With MACE-MPA-0 (machine-learned potential), we obtain for RbNaO6 (C2/m) (remark: doubtful: it relaxed to a cell whose proportions differ from the given one's by over 8%) a lowest optical phonon at the zone centre (negative if imaginary) of -126.4 cm⁻¹.

With N12, we obtain for LiTlS (P3m1) an elastic Debye temperature of 129.0 K.

Calculations on BaMgS2O8 (R-3) with r²SCAN yield a lattice constant a of 4.903 Å, a lattice constant c of 21.96 Å, a density of 3.854 g/cm³ and a mean distance to the nearest neighbour of 1.645 Å.

Calculations on ScSn2TaO6 (Amm2) with PBEsol yield a transverse speed of sound in a polycrystal of 2.486 km/s and an elastic Debye temperature of 347.9 K.

With PET-OMat-S (machine-learned potential), we obtain for La4GePTe2 (P2/m) a bulk modulus of 57 GPa.

Calculations on Ca2CdAl7 (P4mm) with r2SCAN+SOC yield a volume of 21.3 Å³ per atom.

Calculations on Ba2Se3 (P-1) with PBEsol yield a mean electronic relative permittivity of 7.297 and a long-wavelength refractive index (mean over directions) of 2.701.

With PBEsol, we obtain for Ti2W7 (P-3m1) an elastic constant C33 of 425.2 GPa, an elastic constant C44 of 108.7 GPa, a Poisson's ratio (Hill average) of 0.333, a longitudinal speed of sound in a polycrystal of 4.978 km/s, a transverse speed of sound in a polycrystal of 2.490 km/s and an elastic Debye temperature of 333.4 K.

Calculations on Mg4VPAs6 (Cm) with PET-OMAD-S (machine-learned potential) yield a transverse speed of sound in a polycrystal of 1.745 km/s and an elastic Debye temperature of 202.5 K.

Calculations on Cs2PbZn2Se3S (Cm) with HSE06 yield a theoretical band gap of 2.14 eV.

Calculations on TiCu2Ga (P63/mmc) with SevenNet-l3i5 (machine-learned potential) yield a formation energy of -0.24 eV per atom.

With r²SCAN, we obtain for GeSi3 (Pmma) (under uniaxial strain of +1% in the [100] direction) an energy relative to the unstrained cell of 1.014 meV/atom and a uniaxial stress, positive in tension of 1.636 GPa.

With PBEsol, we obtain for Hg3SSeTe (P3m1) a volume of 29.4 Å³ per atom.

With PBEsol, we obtain for PbIrF6 (R-3) a bulk modulus of 12 GPa.

With PBEsol, we obtain for Ti4InGa (C2/m) an elastic Debye temperature of 399.2 K.

With PBEsol, we obtain for Na5CuSbAs (R3m) (remark: doubtful) a static dielectric constant of 21.7.